Calculated properties

A free-standing 2D crystal of KSnFBr2 (space group #11) (2 layers thick) was studied in HSE12s, where its electron affinity (EA) equals 2.68 eV.
A free-standing 2D crystal of silicon monophosphide was studied in LDA, where its electron affinity (EA) equals 4.76 eV.
The (11-20) surface plane of AcCuTeO6 (space group #149) (10.4 Å thick film) was studied in HISS, where its electron affinity (EA) equals 5.68 eV.
Within PBEsol, the (001) surface plane of ZnSb2 (space group #14) (12.9 Å thick film) (remark: doubtful: this method may have relaxed the cell to another structure than the given one) is found to have an electron affinity (EA) of 4.28 eV.
Within r²SCAN+D4, the (010) surface plane of ordered Mg0.25Zn0.75S0.25Se0.75 (space group #8) (8.0 Å thick film) is found to have an electron affinity (EA) of 3.32 eV.
The (11-20) surface plane of Rb2NaIrCl6 (space group #164) (7.0 Å thick film) was studied in BLYP, where its electron affinity (EA) equals 2.75 eV.
Within HSEsol+SOC, a (11-20) surface slab of MgLa2HfO6 (~11 Å thick) is found to have an electron affinity (EA) of 1.60 eV.
Neutral antisite Zr on the Hf sublattice (ZrHf) (site 2 of 4) in a sheet of ordered Hf0.8Zr0.2Se1.6Te0.4 (periodic cell with 30 atoms) was studied in r2SCAN (remark: doubtful: the cell may not be fully relaxed), where its electron affinity (EA) equals 4.97 eV.